Simulation summary

Bi3In3S8 in R-3m by HSE06 hybrid DFT -> calculated band gap 0.0 eV
La2Ir5P2 in P4/mmm by r2SCAN meta-GGA -> calculated band gap 0.0 eV
Y5AlSe4 in I4/m by HSE06 hybrid DFT -> calculated band gap 0.0 eV
Cr3PtB3 in Cmcm by r2SCAN meta-GGA -> calculated band gap 0.0 eV
Ga3AsTe3 in Cm by HSE06 hybrid DFT -> calculated band gap 0.4 eV
SrLa2Sn2 in P4/mbm by HSE06 hybrid DFT -> calculated band gap 0.0 eV
RaGd2PtO5 in P4/mbm by HSE06 hybrid DFT -> calculated band gap 4.0 eV
KMgPuBr6 in P-31c by HSE06 hybrid DFT -> calculated band gap 3.4 eV
Mg2RhIn in P4/mmm by r2SCAN meta-GGA -> calculated band gap 0.0 eV
ZnGeF4 in P-1 by HSE06 hybrid DFT -> calculated band gap 5.3 eV
K3TlCo2F9 in P-3m1 by HSE06 hybrid DFT -> calculated band gap 1.0 eV
Rb2PaI5Cl in I4mm by HSE06 hybrid DFT -> calculated band gap 3.2 eV
Ba2Cu4Sb3As in P-4m2 by r2SCAN meta-GGA -> calculated band gap 0.0 eV
Sc5Co2Ir in I4/mcm by r2SCAN meta-GGA -> calculated band gap 0.0 eV
HfTiON2 in I4mm by HSE06 hybrid DFT -> calculated band gap 2.1 eV
PdSn5As4 in I4/mmm by HSE06 hybrid DFT -> calculated band gap 0.0 eV